Within GGA-PBEsol, the band of the O-H stretch of weakly hydrogen-bonded OH bonded to Si (one mode per cell) at the reacting site after the step O-H* + SiMe3(NEt2) → O-SiMe2(NEt2)* + CH4 on α-cristobalite SiO2(101) with 4.9 single silanols per nm² (1.6 nm² cell) (remark: the product may have lower forms) is found to have a bond length averaged over the stretching bonds of 0.981 Å.
the C6H6 adsorbate on a Mo/Si-terminated (110) slab of tetragonal MoSi2 was studied in r2SCAN+rVV10//rev-vdW-DF2 (remark: the same calculation in rev-vdW-DF2 missed its lab check), where its E_ad (negative = bound) equals -0.81 eV and its formation energy with CH4(g) and H2(g) as reference states equals 6.45 eV.
Within r2SCAN + T-matrix, Se on O's site in beta-Ga2O3 (C2/m) (threefold (two octahedral Ga neighbors) O site, neutral) (remark: not checked against measurements) is found to have a lowest resonance frequency of phonon scattering from scattering phase shifts, sharp and broad resonances alike of 3.4 THz.
Within ωB97M-V/C-PCM//B3LYP-D4, the reaction in which H2O2 in water oxidizes the gallium–phosphorus bond of the GaP model cluster Ga(OH)2(H2O)-PH2 (no further explicit waters, etchant at 1 mol/L, multistep oxidation) (remark: this method missed its lab check; the change with temperature is unreliable; B3LYP-D4 and ωB97M-V disagree, so the saddle may be misplaced; probably too high, as this functional overestimates saddles with a long O-O bond; the metal has fewer neighbors than in many solids, so may react far more easily than its film; the metal may hold too few waters; ωB97M-V's barriers on metals are below measured ones) is found to have a log₁₀(k_TST/s⁻¹) per bond (80 °C, [etchant] = 1 M) of -2.2.
An ordered monolayer of the amine C4H11N (R-NH2 → RNH2*, R = butyl) on unmodified tantalum (110) was studied in rev-vdW-DF2 (remark: not checked against measurements; a small difference, which magnifies errors), where its differential reaction energy per molecule from 3.72 to 4.35 molecules/nm² (negative = favorable) equals -1.2 eV and its differential reaction energy per molecule from 4.35 to 5.21 molecules/nm² (negative = favorable) equals -0.7 eV.
B absorbed interstitially just under the (100) surface of Cu (1.7 B atoms/nm², most stable site 2.15 to 4.3 Å deep) was studied in r2SCAN+rVV10 on rescaled rev-vdW-DF2 geometries (remark: the same calculation in rev-vdW-DF2 missed its lab check on pure metals), where its B absorption energy E_abs referenced to gas-phase BH3 − 3/2 H2 (negative values are exothermic) equals 0.65 eV and its E − E(B on surface) equals 0.80 eV.
Within PBEsol (partly with r2SCAN force constants) + T-matrix and Boltzmann transport, interstitial nitrogen (N(i)) in zinc blende BP (charge -1, no free-carrier scattering, 1e20 defects/cm³, 300 K, relaxation-time approximation) (remark: the same calculation in r2SCAN missed its lab check on dopants that give free carriers; may not be converged in the phonon mesh; from a small supercell, whose images affect the defect strongly; rough, as an atom is too loosely held to be harmonic) is found to have a frequency at which the cumulative κ_L reaches 50% of its total of 4.0 THz and a mean free path below which phonons carry 50% of the heat of 770 nm.
the dissociation of adsorbed SiH3N(CH3)2 into adsorbed SiH2N(CH3)2 and H on the F-covered, Si-terminated Mo3Si(110) surface (14.8 F nm⁻²) (1.35 nm² cell) was studied in r2SCAN+rVV10//rev-vdW-DF2 (remark: the same calculation in rev-vdW-DF2 missed its lab check on clean surfaces' barriers; the surface itself rearranges; counts from the reactant's rearranged layer; the top may be too high, as its layer is in a higher form than the reactant's; may include a further rebuilding of the surface; the saddle is mainly another motion than the bond's breaking; it binds differently on the clean surface), where its E_TS(covered) − E_TS(clean), both relative to the gas phase equals 2.42 eV.